CaCu$_2$As$_2$ (P4/nmm); SevenNet-0 (machine-learned potential); volume per atom 18.0 Å³ per atom
NiAgCu$_2$ (P2/m), -1% biaxial strain parallel to (100); r2SCAN; volume per atom 12.5 Å³ per atom